Calculated properties

[LAK on r2SCAN geometries] reduced-density amorphous InGaZnO4 (ρ = 5.53 g cm⁻³), O atom (bonded to 1 In and 2 Ga; to 1 In and 3 Ga without the defect; 3.28 Å from the defect) at interstitial H (charge -1; as a hydroxyl; nearest metals In at 2.5 Å, In at 2.7 Å, Ga at 2.9 Å, In at 3.0 Å and Ga at 3.0 Å) (remark: such values missed their lab check; a learned potential made the glass; it may ionize in a larger cell; metals trap two of the electrons, and in HSE06 such forms are almost never as stable as charge +1): C_Q(¹⁷O) = 3.92 MHz